Computed values

At the WC level, RbNaLiH3 (Imm2) (remark: doubtful: it includes the strain energy of another functional's geometry) shows a ΔH_mix relative to RbNa2H3 (Immm) and RbLi2H3 (Immm) of 16.87 meV atom⁻¹.
At the r2SCAN+D3(BJ) level, Rb2NaLi3H6 (C2) (remark: doubtful: the cell and its end members may not have kept one structure) shows a ΔH_mix relative to RbNa2H3 (Immm) and RbLi2H3 (Immm) of 11.34 meV atom⁻¹.